DFT results

## amorphous SiO2 with 1.4 free OH per nm², etch step (*O)3Si(OH) + HF(g) + H2O(g) → (*O)2SiF(OH) + *OH + H2O(g) (HF breaking the Si-O back bond, with H2O as the proton's relay), at the Si that starts bonded to O at 1.62, O at 1.63, O at 1.65 and O at 1.66 Å, whose 1.66 Å bond breaks, 1.45 nm² cell
transition-state theory on HSE06-D3(BJ)//r²SCAN+rVV10 with a ωB97M-V cluster correction results
remark: r2SCAN+rVV10 missed its lab check on barriers; a lower adsorbed state, with the proton already passed, may exist; one patch of a glass that a learned potential made; one site of one small amorphous model; the surface is metastable, as it has a lower form
log₁₀[k(25 °C)/s⁻¹] for reaction from the adsorbed complex: 2.4
log₁₀[k(250 °C)/s⁻¹] for reaction from the adsorbed complex: 6.4
log₁₀[k(600 °C)/s⁻¹] for reaction from the adsorbed complex: 8.5

## otherwise adsorbate-free Si(001)-(2×1), reaction PHC(CH3)3* → PC(CH3)3* + H* (decomposition of an adsorbed fragment; the group's H moves to a surface Si atom that is three or more bonds from its site, and its P atom bonds to a surface Si atom that is two bonds from its site) at the two atoms of one dimer (Si-PHC(CH3)3 and Si-H), 2.36 nm² supercell
transition-state theory on rev-vdW-DF2//r²SCAN+rVV10 results
remark: r2SCAN+rVV10 missed its lab check on barriers
log₁₀ of the first-order rate constant for barrier crossing at 400 °C, in s⁻¹: 6.5
log₁₀ of the first-order rate constant for barrier crossing at 600 °C, in s⁻¹: 8.0
log₁₀ of the first-order rate constant for barrier crossing at 800 °C, in s⁻¹: 8.9
log₁₀ of the first-order rate constant for barrier crossing at 1000 °C, in s⁻¹: 9.5

## otherwise clean Si(001)-2×1 with one Ge atom occupying the closest equivalent top site that is not bonded to the site, reaction SiH2Cl* → SiHCl* + H* (decomposition of an adsorbed fragment; the group's H moves to a surface Si atom that is three or more bonds from its site, and its Si atom bonds to a surface Ge atom that is two bonds from its site) at the two atoms of one dimer (Si-SiH2Cl and Si-Cl), 2.36 nm² supercell
transition-state theory on RPBE//r²SCAN+rVV10 results
remark: r2SCAN+rVV10 missed its lab check on barriers; a bare dimer is flat rather than buckled in some state; a spin crossing wasn't calculated; a structure isn't fully relaxed
log₁₀ of the first-order rate constant for barrier crossing at 400 °C, in s⁻¹: 5.6
log₁₀ of the first-order rate constant for barrier crossing at 600 °C, in s⁻¹: 7.3
log₁₀ of the first-order rate constant for barrier crossing at 800 °C, in s⁻¹: 8.4
log₁₀ of the first-order rate constant for barrier crossing at 1000 °C, in s⁻¹: 9.1

## H-passivated In0.25Ga0.75N(0001) (2×2) surface with N adatoms, reaction Mg(C5H5)2(g) + H* → MgC5H5* + C5H6(g) (exchange with a surface group; the molecule's C atom bonds to the surface group's H atom, and the rest of the molecule stays on the surface) at a surface N adatom, 1.11 nm² supercell
transition-state theory on r²SCAN+rVV10 results
remark: not checked against measurements; one random arrangement of the alloy; the products lie above the transition state
lg(k/s⁻¹), adsorbed state → TS, at 700 °C: 3.6
lg(k/s⁻¹), adsorbed state → TS, at 900 °C: 5.2
lg(k/s⁻¹), adsorbed state → TS, at 1100 °C: 6.3

## bare β-Si3N4(0001), etch step *NH + HBr(g) → Br (on 1 Si) + *NH-H (HBr splitting its H-Br bond; once the site has reacted with 1 HBr), 1.50 nm² cell
transition-state theory on RPBE//r²SCAN+rVV10 results
remark: not checked against measurements; the surface is metastable, as it has a lower form
log₁₀[k(25 °C)/s⁻¹] for reaction from the adsorbed complex: 11.1
log₁₀[k(250 °C)/s⁻¹] for reaction from the adsorbed complex: 11.9

## 2×1-reconstructed clean Si(001), reaction Sn (adatom) + Si (top layer) → Sn (top layer) + Si (adatom) (an adatom's exchange into the top layer), 2.36 nm² supercell
transition-state theory on HSE06-D3(BJ)//r²SCAN+rVV10 results
remark: not checked against measurements; a bare dimer is flat rather than buckled in some state; a structure isn't fully relaxed; its electronic state is in doubt
log₁₀ of the first-order rate constant for barrier crossing at 400 °C, in s⁻¹: 2.8
log₁₀ of the first-order rate constant for barrier crossing at 600 °C, in s⁻¹: 5.1
log₁₀ of the first-order rate constant for barrier crossing at 800 °C, in s⁻¹: 6.6
log₁₀ of the first-order rate constant for barrier crossing at 1000 °C, in s⁻¹: 7.6

## otherwise hydrogen-terminated silicon (001)-2×1 surface in which the first atom shares its dimer with one carbon atom, reaction Cl* + H* → HCl(g) (recombinative desorption) at neighbouring atoms of two dimers in one row (Si-Cl and Si-H), 2.36 nm² supercell
transition-state theory on r²SCAN+rVV10 results
remark: this method missed its lab check on barriers; a state with two lone dangling bonds may have a lower, spin-polarized form; the saddle may be that of another motion
log₁₀ of the first-order rate constant for barrier crossing at 400 °C, in s⁻¹: -9.2
log₁₀ of the first-order rate constant for barrier crossing at 600 °C, in s⁻¹: -3.6
log₁₀ of the first-order rate constant for barrier crossing at 800 °C, in s⁻¹: -0.1
log₁₀ of the first-order rate constant for barrier crossing at 1000 °C, in s⁻¹: 2.3

## biaxially strained (−1.5%) clean Si(001)-(2×1), reaction As (second layer) + Si (top layer) → As (top layer) + Si (second layer) (direct exchange between the top two layers; the two bonded atoms swap places directly, with no adatom or vacancy to help), 2.29 nm² supercell
transition-state theory on RPBE//r²SCAN+rVV10 results
remark: not checked against measurements
log₁₀ of the first-order rate constant for barrier crossing at 400 °C, in s⁻¹: 7.1
log₁₀ of the first-order rate constant for barrier crossing at 600 °C, in s⁻¹: 8.5
log₁₀ of the first-order rate constant for barrier crossing at 800 °C, in s⁻¹: 9.4
log₁₀ of the first-order rate constant for barrier crossing at 1000 °C, in s⁻¹: 10.0

## clean ruthenium (0001) surface, reaction W(CO)6 → W(CO)5* + CO* (dissociative adsorption), 1.01 nm² supercell
transition-state theory on RPBE//r²SCAN+rVV10 results
remark: r2SCAN+rVV10 missed its lab check on barriers; a lower path may exist
log k (base 10, s⁻¹) relative to an intermediate as the starting state, T = 100 °C: 9.0
log k (base 10, s⁻¹) relative to an intermediate as the starting state, T = 200 °C: 9.8
log k (base 10, s⁻¹) relative to an intermediate as the starting state, T = 300 °C: 10.3
log k (base 10, s⁻¹) relative to an intermediate as the starting state, T = 400 °C: 10.6

## biaxially strained (−3.0%) clean Ge(001)-(2×1), reaction BH3(g) → BH2* + H* (dissociative adsorption) at the two atoms of one dimer (bare Ge and bare Ge), 2.41 nm² supercell
transition-state theory on HSE06-D3(BJ)//r²SCAN+rVV10 results
remark: r2SCAN+rVV10 missed its lab check on barriers
lg(k/s⁻¹), adsorbed state → TS, at 300 °C: 12.0
lg(k/s⁻¹), adsorbed state → TS, at 400 °C: 12.2
lg(k/s⁻¹), adsorbed state → TS, at 500 °C: 12.3

## clean Si0.75Ge0.25(001)-2×1, strained to the lattice of Si (−1.0%), reaction As (adatom) + Si (top layer) → As (top layer) + Si (adatom) (an adatom's exchange into the top layer), 2.36 nm² cell
transition-state theory on r²SCAN+rVV10 results
remark: not checked against measurements; a bare dimer is flat rather than buckled in some state; one random arrangement of the alloy
log₁₀ of the first-order rate constant for barrier crossing at 400 °C, in s⁻¹: 3.3
log₁₀ of the first-order rate constant for barrier crossing at 600 °C, in s⁻¹: 5.6
log₁₀ of the first-order rate constant for barrier crossing at 800 °C, in s⁻¹: 7.0
log₁₀ of the first-order rate constant for barrier crossing at 1000 °C, in s⁻¹: 8.0

## otherwise H-passivated GaN(0001) slab with the 2×2 N-adatom structure, reaction CH3* + H* → CH4(g) (recombinative desorption) at an adatom and the nearest rest atom (N-CH3 and Ga-H), 1.05 nm² supercell
transition-state theory on RPBE//r²SCAN+rVV10 results
remark: r2SCAN+rVV10 missed its lab check on barriers; a spin crossing wasn't calculated; its electronic state is in doubt
log₁₀ of the first-order rate constant for barrier crossing at 700 °C, in s⁻¹: -2.5
log₁₀ of the first-order rate constant for barrier crossing at 900 °C, in s⁻¹: 0.7
log₁₀ of the first-order rate constant for barrier crossing at 1100 °C, in s⁻¹: 3.0

## W(110) at a terrace loading of 5.3 Cl/nm², etch step *WCl5 + *Cl → WCl6(g) (the W is an adatom, and takes Cl from the terrace), 1.13 nm² supercell
transition-state theory on RPBE//r²SCAN+rVV10 results
remark: not checked against measurements; a higher saddle may lie on the way; the products lie above the transition state
log10 of the rate constant of crossing the barrier in s⁻¹ from the start of the path, 25 °C: -26.1
log10 of the rate constant of crossing the barrier in s⁻¹ from the start of the path, 250 °C: -9.2
log10 of the rate constant of crossing the barrier in s⁻¹ from the start of the path, 600 °C: -0.2

## Mo(110) at a terrace loading of 0.9 O/nm², etch step *MoO2 + *O → MoO3(g) (the Mo is an adatom, and takes O from the terrace), 1.12 nm² supercell
transition-state theory on r²SCAN+rVV10 results
remark: not checked against measurements; the products lie above the transition state
log10 of the barrier-crossing rate constant in s⁻¹ at 25 °C: -4.8
log10 of the barrier-crossing rate constant in s⁻¹ at 250 °C: 3.0
log10 of the barrier-crossing rate constant in s⁻¹ at 600 °C: 7.1

## 2×1-reconstructed clean Ge(001), reaction Bi (adatom) + Ge (top layer) → Bi (top layer) + Ge (adatom) (an adatom's exchange into the top layer), 2.56 nm² supercell
transition-state theory on rev-vdW-DF2//r²SCAN+rVV10 results
remark: not checked against measurements
log₁₀ of the first-order rate constant for barrier crossing at 300 °C, in s⁻¹: 7.1
log₁₀ of the first-order rate constant for barrier crossing at 400 °C, in s⁻¹: 8.0
log₁₀ of the first-order rate constant for barrier crossing at 500 °C, in s⁻¹: 8.6

## 2×1-reconstructed clean Ge(001), reaction Ga (second layer) + Ge (top layer) → Ga (top layer) + Ge (second layer) (direct exchange between the top two layers; the two bonded atoms swap places directly, with no adatom or vacancy to help), 2.56 nm² supercell
transition-state theory on HSE06-D3(BJ)//r²SCAN+rVV10 results
remark: not checked against measurements; its electronic state is in doubt
log₁₀ of the first-order rate constant for barrier crossing at 300 °C, in s⁻¹: 2.9
log₁₀ of the first-order rate constant for barrier crossing at 400 °C, in s⁻¹: 4.5
log₁₀ of the first-order rate constant for barrier crossing at 500 °C, in s⁻¹: 5.7